DFT results

intermetallic Mg5GaSn (No. 123) by HSE06 → density of states within about 0.4 eV of the Fermi level 0.253 states/eV per atom
intermetallic Sr2Ni4Ga3Sn (No. 21), Hg substituting for Ga (4-fold site), 1 in 9 by optB88-vdW → density of states within about 0.4 eV of the Fermi level 0.582 states/eV per atom
lanthanum nickel rhodium germanide La2Ni3RhGe4 (No. 21), Al substituting for Ge (site 1 of 3), 1 in 12 by optB88-vdW → density of states within about 0.4 eV of the Fermi level 0.650 states/eV per atom
barium scandium vanadium oxide BaScV2O8 (No. 164), neutral Ba self-interstitial, 36-atom cell by r2SCAN → density of states within about 0.4 eV of the Fermi level 0.474 states/eV per atom, spin polarisation near the Fermi level -18.29 %, net spin moment of the cell 0.957 μB, largest spin moment on one atom 0.103 μB